Compound  Space group  Method  Result
CuGd2FrS4  #63  r2SCAN+rVV10  energy offset ΔE to the next same-spin valence band 0.00 eV
V2PaRbO7  #123  DFT (r2SCAN)  energy offset ΔE to the next same-spin valence band 0.11 eV
Na3Cr3TiO8  R-3m  r2SCAN+U  energy offset ΔE to the next same-spin valence band 0.11 eV
FeLi3O2F2  #13  r2SCAN+U  energy offset ΔE to the next same-spin valence band 0.00 eV
MnNiP2O7  #5  r2SCAN+U  energy offset ΔE to the next same-spin valence band 0.59 eV
Mo2LiO4  #15  r2SCAN+U  energy offset ΔE to the next same-spin valence band 0.00 eV
VFrP2S7  #5  r2SCAN+rVV10  energy offset ΔE to the next same-spin valence band 0.23 eV
Bi2ScCrO6  P21/c  r2SCAN+U  energy offset ΔE to the next same-spin valence band 0.15 eV
6H-Ru2GdBa3O9  -  DFT (r2SCAN)  energy offset ΔE to the next same-spin valence band 0.00 eV
Ga2NiCl8  #15  r2SCAN+U+rVV10  energy offset ΔE to the next same-spin valence band 0.00 eV
Rb2CdVCl6  Fm-3m  r2SCAN+U+rVV10  energy offset ΔE to the next same-spin valence band 0.02 eV
UAg2Sb2S6  #12  DFT (r2SCAN)  energy offset ΔE to the next same-spin valence band 0.03 eV
Co2CaO4  #63  r2SCAN+U  energy offset ΔE to the next same-spin valence band 0.00 eV
RuSnBaO6  #163  DFT (r2SCAN)  energy offset ΔE to the next same-spin valence band 0.00 eV
NiTlAsO4  #148  r2SCAN+U  energy offset ΔE to the next same-spin valence band 0.01 eV
K2CuBr2Cl2  Cmmm  r2SCAN+rVV10  energy offset ΔE to the next same-spin valence band 0.48 eV
RbCrCl3  P-1  r2SCAN+U+rVV10  energy offset ΔE to the next same-spin valence band 0.01 eV
Ni2CrTi3P6O24  #146  r2SCAN+U  energy offset ΔE to the next same-spin valence band 2.58 eV; splitting between the highest spin-up and highest spin-down valence states 2.00 eV
C10H10Cl4CuN2S  P-1  r2SCAN+rVV10  energy offset ΔE to the next same-spin valence band 0.26 eV
OsLuSr2O6  #14  DFT (r2SCAN)  energy offset ΔE to the next same-spin valence band 0.16 eV
FeBi3O7  #4  r2SCAN+U  energy offset ΔE to the next same-spin valence band 0.32 eV
Ca2CrTaO6  I4/m  r2SCAN+U  energy offset ΔE to the next same-spin valence band 0.24 eV
Cs2NbI4Br2  I4/mmm  r2SCAN+rVV10  energy offset ΔE to the next same-spin valence band 0.68 eV
Ti3LiO6  #8  r2SCAN+U  energy offset ΔE to the next same-spin valence band 2.71 eV
Tl3Y3NpSe8  R-3m  r2SCAN+rVV10  energy offset ΔE to the next same-spin valence band 0.49 eV
IrLi6NaO6  #12  DFT (r2SCAN)  energy offset ΔE to the next same-spin valence band 0.27 eV
RuNaCs2F6  #225  DFT (r2SCAN)  energy offset ΔE to the next same-spin valence band 0.00 eV
double perovskite RuTmSr2O6  -  DFT (r2SCAN)  energy offset ΔE to the next same-spin valence band 0.17 eV
CoNa2Se2  #72  DFT (r2SCAN)  energy offset ΔE to the next same-spin valence band 0.15 eV
Fe2Zn3O7  #36  r2SCAN+U  energy offset ΔE to the next same-spin valence band 0.00 eV
WTmSr2O6  #12  r2SCAN+U  energy offset ΔE to the next same-spin valence band 2.34 eV
TcHICl6  #1  r2SCAN+rVV10  energy offset ΔE to the next same-spin valence band 0.08 eV